First-principles data

Q: What does DFT-PBEsol give for Ge substituting for P (site 1 of 3) in Ga4Al2N3P3 (P3m1) (1 in 9)?
A: The calculated highest occupied to lowest unoccupied eigenvalue gap is 0.000 eV.

Q: What does DFT-PBEsol give for a neutral vacancy on the selenium sublattice ($\mathrm{V_{Se}}$) in ordered MnTe$_{0.5}$Se$_{0.5}$ (No. 166) (cell size N$_{atoms}$ = 28)?
A: The calculated highest occupied to lowest unoccupied eigenvalue gap is 0.000 eV.

Task: estimate the DFT-PBEsol result for Hf$_{2}$ZrSnS$_{8}$ (No. 10).
Answer: calculated highest occupied to lowest unoccupied eigenvalue gap 0.000 eV

Task: estimate the SCAN result for Cd$_{2}$Hg$_{2}$S$_{3}$Se (No. 160).
Answer: calculated highest occupied to lowest unoccupied eigenvalue gap 0.095 eV

Q: What does DFT-PBE give for substitutional iodine on the selenium site ($\mathrm{I_{Se}}$) in wurtzite cadmium(II) selenide (25% I-doped)?
A: The calculated highest occupied to lowest unoccupied eigenvalue gap is 0.000 eV.

Q: What does DFT (LDA) give for substitutional tungsten on the niobium site ($\mathrm{W_{Nb}}$) in niobium monophosphide (No. 109) (1-in-18 replacement)?
A: The calculated highest occupied to lowest unoccupied eigenvalue gap is 0.000 eV.

Q: What does DFT-PBEsol give for SnSi$_{2}$CGe$_{2}$ (No. 156) (biaxially strained by -2% in the ordered crystal's own (0001) plane)?
A: The calculated highest occupied to lowest unoccupied eigenvalue gap is 0.000 eV.

Q: What does DFT-HSE06 give for substitutional nitrogen on the oxygen site ($\mathrm{N_{O}}$) (site 1 of 4) in Lu$_{2}$TaNbO$_{8}$ (No. 3) (1-in-16 replacement)?
A: The calculated highest occupied to lowest unoccupied eigenvalue gap is 2.321 eV, the cell spin magnetic moment is 1 μB and the maximum atom-resolved spin moment is 0.552 μB.

Task: estimate the DFT-r2SCAN result for monoclinic Ca2AuN (P21/m).
Answer: calculated highest occupied to lowest unoccupied eigenvalue gap 0.000 eV

Task: estimate the DFT-HSE06 result for a neutral sulfur-on-selenium antisite defect ($\mathrm{S_{Se}}$) in a sheet of TiSSe (cell size N$_{atoms}$ = 36).
Answer: calculated highest occupied to lowest unoccupied eigenvalue gap 0.019 eV

Task: estimate the DFT (LDA) result for a neutral antimony-on-arsenic antisite defect ($\mathrm{Sb_{As}}$) (next to 3 Ga and 1 In) in InGa$_{3}$As$_{2}$Sb$_{2}$ (No. 156) ((0001)-oriented, in-plane biaxial strain of +1.6%, supercell size 32 atoms).
Answer: calculated highest occupied to lowest unoccupied eigenvalue gap 0.031 eV

Task: estimate the PBE0 result for substitutional lead on the aluminum site ($\mathrm{Pb_{Al}}$) in CuAlSi$_{2}$N$_{4}$ (No. 82) (1-in-4 replacement).
Answer: calculated highest occupied to lowest unoccupied eigenvalue gap 0.000 eV

Task: estimate the DFT-HSE06 result for ordered Sn$_{0.25}$Ge$_{0.75}$ (No. 156) (remark: doubtful: the step to a band edge, which was taken from another method's bands, may not hold here).
Answer: calculated highest occupied to lowest unoccupied eigenvalue gap 0.000 eV

Q: What does DFT-PBEsol give for a neutral phosphorus-on-tantalum antisite defect ($\mathrm{P_{Ta}}$) in ordered Ta$_{0.25}$Nb$_{0.75}$P (No. 5) (cell size N$_{atoms}$ = 32)?
A: The calculated highest occupied to lowest unoccupied eigenvalue gap is 0.000 eV.

Task: estimate the PBE+D4 result for a neutral cadmium-on-mercury antisite defect ($\mathrm{Cd_{Hg}}$) in ordered Cd$_{0.5}$Hg$_{0.5}$Se (No. 160) (cell size N$_{atoms}$ = 28).
Answer: calculated highest occupied to lowest unoccupied eigenvalue gap 0.000 eV

Q: What does r2SCAN+rVV10 give for Li substituting for Cd in CdHg3Te4 (P-43m) (1 in 4)?
A: The calculated highest occupied to lowest unoccupied eigenvalue gap is 0.000 eV.

Task: estimate the DFT-HSE06 result for Fe substituting for Si (site 1 of 2) in HfSiO4 (P21) (1 in 4).
Answer: calculated highest occupied to lowest unoccupied eigenvalue gap 2.764 eV, cell spin magnetic moment 4 μB and maximum atom-resolved spin moment 3.024 μB

Task: estimate the DFT-PBEsol result for Bi substituting for Mo in WMoSSe3 (P3m1) (1 in 4).
Answer: calculated highest occupied to lowest unoccupied eigenvalue gap 0.000 eV

Q: What does DFT-PBEsol give for a neutral tellurium-on-sulfur antisite defect ($\mathrm{Te_{S}}$) in Hg$_{2}$ZnSTe$_{2}$ (No. 44) (cell size N$_{atoms}$ = 30)?
A: The calculated highest occupied to lowest unoccupied eigenvalue gap is 0.000 eV.

Task: estimate the HSE06@PBE result for substitutional selenium on the iodine site ($\mathrm{Se_{I}}$) (next to 2 I) in SbI$_{3}$Cl$_{8}$ (No. 2) (16.7% Se-doped).
Answer: calculated highest occupied to lowest unoccupied eigenvalue gap 0.708 eV, cell spin magnetic moment 0.999 μB and maximum atom-resolved spin moment 0.158 μB

Task: estimate the HSE06@PBE result for a neutral Se vacancy (site 3 of 6) in Cd3HgZn2Se6 (P3m1) (36-atom cell).
Answer: calculated highest occupied to lowest unoccupied eigenvalue gap 0.807 eV

Q: What does DFT-PBEsol give for Sb substituting for Te (next to 3 Hg and 1 Mg) in MgHgSeTe (R3m) (1 in 8) (remark: doubtful: the moment doesn't fit the electron count, so bands are partly filled on this k-mesh)?
A: The calculated highest occupied to lowest unoccupied eigenvalue gap is 0.000 eV.

Q: What does HSE06@PBE give for P substituting for O (site 2 of 5) in GeSiO4 (C2) (1 in 24)?
A: The calculated highest occupied to lowest unoccupied eigenvalue gap is 2.716 eV, the cell spin magnetic moment is 1 μB and the maximum atom-resolved spin moment is 0.325 μB.

Task: estimate the rev-vdW-DF2 result for Bi substituting for Te (next to 3 Sb) in ScGe2SbTe5 (P3m1) (20% Bi).
Answer: calculated highest occupied to lowest unoccupied eigenvalue gap 0.000 eV